{"compound": "HfZrO4 (hafnium zirconate)", "space_group": "Pc, monoclinic", "system": "nearest-neighbor Ta_Hf–N_O pair, polar orthorhombic phase, Hf and Zr in alternate (001) planes, charge -1, spin 1/2, on the O site with 2 Hf and 2 Zr at a mean 2.19 Å, about C1 symmetry, nucleus: Zr with 6 O at 2.07 to 2.28 Å and 1 N at 2.09 Å, 3.42 Å from the atom with the most spin", "method": "PBEsol on HSE06 geometries", "remark": "hardly checked against measurements for such a metal; the isotropic part is numerically unsure by about 3 MHz; the isotropic part lacks core polarization", "⁹¹Zr isotropic hyperfine coupling constant [MHz]": -3.73}